Calculated properties

## tetragonal Ni5GaP (nickel gallium phosphide) (P4/mmm)
DFT-LDA results
volume per atom: 10.9 A^3/atom